Simulation summary

| compound | space group | case | theory | result |
|---|---|---|---|---|
| Y2O2(O2) | C2/m | - | hybrid DFT (HSE06) | theoretical smallest direct gap 5.94 eV |
| La4O4S3 | Amm2 | - | r2SCAN+rVV10 | formation energy from the elements -3.19 eV per atom |
| Zr5Ga4 | P63/mcm | - | DFT (PBEsol) | volume 18.8 Å^3/atom |
| NaSr$_{3}$SbO$_{6}$ | R$\bar{3}$c | - | hybrid DFT (HSE06) | theoretical smallest direct gap 5.11 eV |
| La$_{2}$InGe$_{2}$ | P4/mbm | (221) slab | r2SCAN+rVV10 | surface formation energy 1.07 J m⁻² |
| FeNi7 | P4/mmm | - | DFT (r2SCAN) | density 9.08 g/cc; signed distance to the hull of all other phases (positive above) 12 meV atom⁻¹; cohesive energy 4.71 eV per atom; Fermi-level density of states 1.02 per eV per atom |
| MgPtGa$_{4}$ | I4/mcm | - | r2SCAN+rVV10 | compression modulus 88 GPa |
| Ca$_{3}$RhC$_{4}$ | C2/m | - | DFT (r2SCAN) | current spin polarization P (majority minus minority) 0.00 %; smallest unscreened plasma frequency for any polarisation direction 2.13 eV; largest plasma energy ħω_p along any direction 2.68 eV; electron mean free path–resistivity product λρ_0 37.0 10⁻¹⁶ Ω m²; resistivity–mean free path product along the most favorable axis 32.0 10⁻¹⁶ Ω m²; highest ρλ among the transport axes 52.6 10⁻¹⁶ Ω m² |
| Fe$_{5}$Co$_{6}$Si | Immm | (011) slab | DFT (r2SCAN) | surface formation energy 2.75 J m⁻² |
| NaLu$_{2}$F$_{7}$ | R$\bar{3}$m | - | DFT (r2SCAN) | rigidity modulus 38 GPa; Young's modulus E 97 GPa |
| Ni$_{2}$Ga$_{3}$ | P$\bar{3}$m1 | - | DFT (r2SCAN) | rigidity modulus 77 GPa; Young's modulus E 196 GPa |
| Hg2GeS4 | I-42m | - | hybrid DFT (HSE06) | volume 25.7 Å^3/atom |